Simulation summary

compound & case & functional & remark & computed thin-slab E$_{g}$ including surface states prior to reaction [eV] & pre-reaction HOMO level of the slab relative to E$_{vac}$ [eV] & lowest unoccupied energy level of the starting slab with respect to vacuum [eV] & computed HOMO–LUMO gap of the thin slab at the TS (including surface states) [eV] & computed electronic gap of the thin slab model with its surface states following the reaction and release of any volatile product [eV] & vacuum-referenced highest occupied level of the reacted slab once any volatile product has desorbed [eV] \\
\hline
H/Si(100)-(2×1) with one H at each end of every dimer & reaction Si-H* + Al(OMe)3 → Si-Al(OMe)2* + MeOH (ligand exchange on a hydrogen-ended surface), 1.18 nm² supercell & HSE06-D3(BJ)//r2SCAN+rVV10 & its k-points omit Γ, so the gap may be too wide & 2.12 & -5.50 & -3.38 & 2.13 & 2.13 & -5.38 \\